Simulation summary

[DFT (r2SCAN)] C on Si's site with added F near the interface of SiO2 on the polar faces of 4H-SiC, 0.8 Å into the 4H-SiC from interface 1, the Si face, (0001), of 4H-SiC against SiO2 (remark: one site in one model; the same calculation in HSE06 missed its lab check): position of the +1/0 charge transition level relative to the valence-band maximum of 4H-SiC = 0.92 eV